transition-state theory on ωB97M-V//r2SCAN+rVV10 gives tetrakis(dimethylamido)hafnium adsorbed on a full inhibitor layer of trimethoxy(propyl)silane (bound by Si(nPr)(OMe)3 + H* → SiC5H13O2* + CH4O; 2.8 per nm²), less one molecule per cell, on a-SiO₂ with an OH site density of 4.1 sites/nm² (supercell area 1.45 nm², p_gas = 10 Pa) (remark: not checked against measurements; one patch of a glass that a learned potential made; the slab has a lower form; with estimated vibrations) a log10 of the equilibrium fractional coverage by the intact molecule, ignoring reactions (250 °C) of -6.7.
PBEsol on HSE06 geometries gives the N_O-V_Ga complex in monoclinic Ga₂O₃ (charge -1, spin 1/2, on the Ga site with 4 O at a mean 1.84 Å and the O site with 3 Ga at a mean 1.87 Å, about C1 symmetry, nucleus: O with 3 Ga at 1.89 to 1.94 Å, 2.62 Å from the atom with the most spin) (remark: this charge is never the stable one) an isotropic ¹⁷O hyperfine coupling a of -11.5 MHz, an axial ¹⁷O hyperfine coupling b (A∥ = a + 2b) of -5.09 MHz, a quadrupole coupling eQVzz/h of ¹⁷O of 2.93 MHz and a net spin on the atom (in its Voronoi cell) of 0.031 electrons.
ωB97M-V/SMD//B3LYP-D4 with no outer waters gives [CoCl₃(H₂O)₃]− in water (distorted octahedral, quartet) a Wiberg bond order from Co to Cl of 0.26 and a Wiberg bond order from Co to water of 0.12.
r2SCAN-D4//PBE0-D3(BJ) predicts that the gas-phase reaction GeMe3(OSiH3) → GeMe2(OSiH3) + Me has a bond dissociation enthalpy at 298 K of 311.5 kJ/mol.